First-principles data

DFT (r2SCAN) predicts that O vacancy near the amorphous Al$_2$O$_3$/amorphous InGa$_3$Zn$_2$O$_8$ interface (a-Al$_2$O$_3$ side, 0.4 Å from interface 2, local coordination 2 Al + 1 Ga + 1 In) (remark: one site in one model; one charge is only metastable; a nearby site is lower; a lower state of another sort isn't counted; the same calculation in HSE06 missed its lab check) has a transition level above valence band of amorphous InGa3Zn2O8 (+1/0) of 1.89 eV.